α-cristobalite SiO$_{2}$(101) with single silanols (one OH per surface Si) at 4.9 per nm², reaction O-SiMe3* + SiH2Cl2 → O-SiH2Cl* + SiMe3Cl (inhibitor's displacement; following O-H* + SiMe3(NMe2) → O-SiMe3* + HNMe2; the grafted Si is bonded to one O of the surface), 1.63 nm² cell / r2SCAN+rVV10 / QTAIM (Bader) charge of the reacting O atom at the transition state -1.66 e / QTAIM (Bader) charge of the reacting Cl atom at the transition state -0.74 e